Computed values

Formula  Symmetry  Case  Theory  Remark  Result
Rb6Tl3As2P  #5  -  PBEsol  -  atomic volume 38.2 Å³ per atom
Pt4Cu3Sn (100)  #139  8.0 Å thick film  HSE06  doubtful  D(E) averaged from about 0.2 eV below to about 0.2 eV above EF 0.302 states/eV per atom
Nb3TiC2Ge2  #156  -  r2SCAN  -  cell length a 3.200 Å; lattice parameter c 12.71 Å; mass per unit volume 7.303 g/cm3; ⟨dNN⟩ 2.316 Å; minimum atomic pair distance r_min 2.153 Å
Zn2AlIn3Si2N8  #5  -  LDA  doubtful: it includes the strain energy of another functional's geometry  energy relative to the composition-weighted average of ZnAl2SiN4 and ZnIn2SiN4 in their I-42m forms 12.97 meV per atom